First-principles data

An In atom (bonded to 5 O; 2.68 Å from the defect) at interstitial H (charge +1; as a hydroxyl; nearest metals Zn at 2.4 Å, Zn at 2.4 Å, In at 2.7 Å, In at 2.7 Å and In at 2.7 Å) in amorphous InGaZnO4 of low density (5.24 g/cm³) was studied in LAK on r2SCAN geometries (remark: such values missed their lab check, which had only other elements; a learned potential made the glass), where its QCC C_Q for In-115 equals 400 MHz.